attack of HF2⁻ in water that breaks the Si-Si bond (SiH2-SiH2) of cyclic SiH2(SiH2)3 (an a-Si cluster model), 3 extra explicit H2O, [etchant] = 1 M, associative pathway | ωB97M-V/SMD//B3LYP-D4 (remark: this method missed its lab check; no saddle was found, so a constrained structure stands in for it) | G(TS3) − G(separated reactants) at 25 °C for forming the Si–F bond with 2 H transfers 38.4 kJ mol⁻¹
reaction dmap* → CH3CHCH2N(CH3)CH3* + O* on Al-terminated θ-CuAl2(001), dmap: 1-dimethylamino-2-propoxide | harmonic transition-state theory on rev-vdW-DF2 (remark: this method missed its lab check on barriers; a structure isn't fully relaxed) | log₁₀ of the forward rate constant k_f (s⁻¹) at 200 °C 3.7 | log₁₀ of the forward rate constant k_f (s⁻¹) at 300 °C 5.5 | log₁₀ of the forward rate constant k_f (s⁻¹) at 400 °C 6.7 | log10 of the reverse reaction rate per site in s⁻¹ at unit coverages and 300 °C -6.5
monolayer of WS2 atop a polar Ga2S3 monolayer isostructural with α-In2Se3, (2×2)/(√3×√3)R30° supercell, polar layer strained to match, polarization pointing toward WS2 on its tetrahedral side | rev-vdW-DF2 with spin-orbit coupling (remark: not checked against measurements) | valence band maximum relative to the vacuum above (at 0.50 of the way from Γ to K in the supercell's folded zone) -5.724 eV | layer-projected weight of the valence band maximum (VBM) on layer 1 from the bottom 100 % | layer-projected weight of the valence band maximum (VBM) on layer 2 from the bottom 0.00 % | conduction band minimum relative to the vacuum above (at 0.89 of the way from M to K in the supercell's folded zone) -4.133 eV | layer-projected weight of the conduction band minimum (CBM) on layer 1 from the bottom 6 % | layer-projected weight of the conduction band minimum (CBM) on layer 2 from the bottom 94 %
zinc monoxide (ZnO), Co_{Zn} center, charge 0, spin 3/2, about C3v symmetry, nucleus: Zn with 4 O at 1.97 to 1.98 Å, 3.21 Å from the atom with the most spin, mean of 3 alike | DD-PBE0 on HSE06 geometries | ⁶⁷Zn quadrupolar coupling constant C_Q 2.05 MHz | integrated spin magnetization in the atom's Voronoi volume 0.002 electrons
elementary step HCl* → Cl* + H* over the silicon-terminated (112) facet of tetragonal MoSi2 with nitrogen preadsorbed at 9.7 atoms nm⁻², lateral cell area: 1.24 nm² | r²SCAN+rVV10//rev-vdW-DF2 (remark: not checked against measurements; the surface itself rearranges; an adsorbed state may be short-lived; only a state on top of the layer, and a chemisorbed one may have been missed; the layer rearranges into a lower form than its reference; the layer has a lower arrangement that the search missed; may include a further rebuilding of the surface) | reaction energy E_rxn, non-interacting separate adsorbates -2.24 eV
the reaction MoCp(CO)2(NO)* → Mo(cyclo[CCHCHCHCH])(CO)2(NO)* + H* on Mo(110) precovered with 1.1 (Cp) per nm², 1.75 nm² cell | harmonic transition-state theory on optB88-vdW//rev-vdW-DF2 (remark: the same calculation in rev-vdW-DF2 missed its lab check on clean surfaces' barriers; it may split as it lands; the barrier may be too high, as the path starts above the reactants' lowest state; may be too fast, as any rise to the separated fragments isn't counted) | log₁₀ of the forward rate constant k_f (s⁻¹) at 200 °C -9.9 | log₁₀ of the forward rate constant k_f (s⁻¹) at 300 °C -6.0 | log₁₀ of the forward rate constant k_f (s⁻¹) at 400 °C -3.2
Be-alloyed rock-salt MgO containing 2 Be in place of Mg per 16 formula units, coherent (111) epilayer on VN, single SQS cell with P1 symmetry | r²SCAN+rVV10 (remark: not checked against measurements) | mean bond distance around Be 1.640 angstrom | shortest bond distance involving beryllium 1.599 angstrom | effective number of nearest neighbors around Be 3 | maximum displacement of beryllium atoms from their ideal sites 0.70 angstrom | mean bond distance around Mg 2.064 angstrom | shortest bond distance involving magnesium 1.978 angstrom
elemental silicon (Si), Fe_{Si} center, charge 0, spin 2, about Cs symmetry, nucleus: Si with 3 Si at 2.34 to 2.35 Å and 1 Fe at 2.39 Å, 2.39 Å from the atom with the most spin | r²SCAN on HSE06 geometries (remark: the isotropic part lacks core polarization) | isotropic hyperfine interaction with the ²⁹Si nucleus -9.01 MHz | axial spin-dipolar term b of the ²⁹Si A-tensor (A∥ = a_iso + 2b) -4.19 MHz
substitutional Cu on the W site in amorphous W2C, unweighted average over sites | PBEsol on r²SCAN geometries (remark: not checked against measurements; a learned potential made the glass; only 2 sites gave a value; sites were chosen for an easy hop of the host's atom) | E_b(solute–V_W), neighbouring pair, positive for attraction -0.52 eV | activation energy of the vacancy hop relative to that of W itself (difference in barriers minus vacancy binding) 0.17 eV
the reaction SiN(CH3)2* + H* → HN(CH3)2* + Si* on Si-terminated Mo5Si3(110) | RPBE//rev-vdW-DF2 (remark: not checked against measurements) | reaction energy E_rxn, non-interacting separate adsorbates 1.00 eV
a-Al2O3 with a surface OH coverage of 7.2 per nm², reaction Zr(NMe2)4 → Zr(NMe2)3* + NMe2* (Zr(NMe2)4 = tetrakis(dimethylamido)zirconium), slab cell with a surface area of 1.11 nm² | optB88-vdW//r²SCAN+rVV10 (remark: r2SCAN+rVV10 missed its lab check on barriers; crowded by its periodic images; includes a surface proton's move; one patch of a glass that a learned potential made; other bonds change too; the saddle may be that of another motion; the slab has a lower form) | energy barrier with respect to the adsorbed state 0.97 eV
amorphous InGaZnO_x (In/Ga/Zn molar ratio 3/1/2), O atom (bonded to 1 In, 1 Ga and 2 Zn; 3.84 Å from the defect) at an O vacancy holding two H (charge +2; as one H on metal and a hydroxyl; the missing O was bonded to 4 In; nearest metals In at 2.0 Å, In at 2.2 Å, In at 2.3 Å, In at 2.5 Å and Ga at 3.5 Å) | LAK on r²SCAN geometries (remark: such values missed their lab check; a learned potential made the glass; includes a lasting rearrangement of the glass) | ¹⁷O quadrupolar coupling constant C_Q 2.95 MHz
Ni2Si [Pnma], F on Si's site | DFT-PBEsol (remark: not checked against measurements) | ΔE_f relative to the most stable F site (Ni-rich limit set by E_f = 0 for a native defect) 0.00 eV | ΔE_f relative to the most stable F site (Si-rich limit set by E_f = 0 for a native defect) 2.57 eV | relative formation energy of F (most stable site = 0) at chemical potentials midway between the two limits 0.94 eV
amorphous Ga-Zn-O with Ga:Zn = 1:1, O atom (neighbours Zn at 1.88 Å (which has 4 O), Zn at 1.88 Å (3 O), Zn at 1.88 Å (4 O); 3.33 Å from the defect) at an O vacancy (charge +1; the missing O was bonded to 1 Ga and 3 Zn; nearest metals Zn at 1.6 Å, Zn at 1.7 Å, Zn at 2.4 Å, Ga at 3.1 Å and Ga at 3.3 Å) | LAK on r²SCAN geometries (remark: a learned potential made the glass; this form is never the stable one in HSE06) | s-like net spin within the atom's PAW radius 0.005 electrons | p-orbital spin population in the atom's PAW sphere 0.050 electrons
SiBCN (amorphous, 8 at% H, model formula Si28B24N54C8H10), one HF molecule, most favorable site in one cell, center to nearest glass atom 2.56 Å before insertion, shortest contact after insertion 1.70 Å for H–N, no thermal motion | r²SCAN+rVV10 (remark: the glass is a bond-switching model; for the intact gas, which may also react with the glass) | net Bader charge on the molecule -0.08 e | molecular bond length d 0.979 angstrom | max. glass-atom displacement 0.11 angstrom | energy cost of deforming the glass 0.10 eV
intermediate in the gas-phase ligand metathesis Nb(CH3O)5 + Al(CH3)3 → Nb(CH3O)4(CH3) + Al(CH3O)(CH3)2, singlet, both breaking and forming bonds present | ωB97M-V//ωB97X-D3(BJ) (remark: not checked against measurements) | enthalpy at 298 K with respect to the infinitely separated reactants -121.4 kJ mol⁻¹
the Σ17 (334)[1-10] symmetric tilt grain boundary in CsCl-type IrAl | DFT-PBEsol (remark: not checked against measurements) | grain boundary energy 1.548 J/m^2
cubic indium sesquioxide, P_{In} center, 1 × 10²⁰ cm⁻³ defects in the +2 charge state on C2 indium sites, excluding phonon scattering by free carriers | HSE06 (partly with r²SCAN force constants) + T-matrix and Boltzmann transport (remark: the same calculation in r2SCAN missed its lab check on dopants that give free carriers) | avg. phonon-defect scattering rate (ΔM only, f = 0.5 THz) 0.0076 ns⁻¹ | avg. phonon-defect scattering rate (ΔM only, f = 1 THz) 0.11 ns⁻¹ | avg. phonon-defect scattering rate (ΔM only, f = 1.5 THz) 0.55 ns⁻¹ | avg. phonon-defect scattering rate (ΔM only, f = 2 THz) 1.6 ns⁻¹ | avg. phonon-defect scattering rate (ΔM only, f = 3 THz) 8.3 ns⁻¹ | avg. phonon-defect scattering rate (ΔM only, f = 4 THz) 30 ns⁻¹
4H-SiC(0001) with 1.0 F atoms/nm² in place of OH in an initial monolayer of one OH per surface Si, removal of one surface atom as SiF(g), A = 0.98 nm² per surface cell | rev-vdW-DF2//r²SCAN+rVV10 (remark: not checked against measurements; an upper bound; on the hexagonally stacked one of this polytype's two terraces; the starting surface has a lower form) | minimum removal energy over the sites sampled, any ligands coming from the surface 9.37 eV
InSr [Fdd2], at the r2SCAN equilibrium geometry, lattice constants ordered c < a < b | HSE06 + Boltzmann transport with a constant relaxation time (remark: the same calculation in r2SCAN missed its lab check on Hall coefficients for a constant mean free path; its Fermi surface is small, so slight doping could change this greatly; so anisotropic that a polycrystal's value can lie far from the mean) | low-field Hall coefficient R_0 for H ∥ a at T = 295 K -5.34 ×10⁻¹⁰ m³/C | ordinary low-field Hall coefficient R_H for B ∥ b at 295 K (negative for electrons) 62.4 ×10⁻¹⁰ m³/C | low-field ordinary Hall coeff. (295 K, B ∥ c, n-type negative) -54.9 ×10⁻¹⁰ m³/C | direction-averaged initial slope dρ_H/dB of the ordinary Hall resistivity at 295 K (negative if electron-like) 0.716 ×10⁻¹⁰ m³/C
reaction NH* → H* + N* on N-terminated ε-TaN(10-11) | r²SCAN+rVV10//rev-vdW-DF2 (remark: the same calculation in rev-vdW-DF2 missed its lab check) | intrinsic activation energy of the surface step, from the adsorbed reactant 1.64 eV
reaction Ru(EtCp)(dmpd)(g) + chd(g) → Ru(s) + cyclo[C(CHCH3)CHCHCHCH](g) + cyclo[CH2CH2CH2CH2CHCH](g) + 2 CH3CCH(g) + 1/2 C2H4(g), chd: 1,3-cyclohexadiene, dmpd: 2,4-dimethylpentadienyl | optB88-vdW//rev-vdW-DF2 (remark: this method missed its lab check, putting depositions too far uphill) | reaction energy from total electronic energies 3.53 eV | ΔG_rxn (200 °C, each gas at 1 bar) 1.08 eV | ΔG_rxn (300 °C, each gas at 1 bar) 0.62 eV | ΔG_rxn (400 °C, each gas at 1 bar) 0.16 eV
Al [Fm-3m], F-H pair (F off-centre on a vacant Al site and interstitial H), 108-site supercell, 2.15 Å apart, sharing 1 host neighbour, F beside 3 Al, H beside 3 Al | DFT-r2SCAN (remark: not checked against measurements; may include binding to the vacancy beside F; the interaction reaches far, so further shells and periodic images may matter) | pair binding energy (positive when binding is favorable) 0.376 eV
monoclinic (P21/c) Hf0.5Zr0.5O2 with V on 6.25% of the cation sites and N on 3.12% of the anion sites, stress-free, one quasi-random Hf15Zr15V2O62N2 cell | DFT-PBEsol (remark: not checked against measurements) | energy above the polar orthorhombic phase (Pca2_1) -60.3 meV per formula unit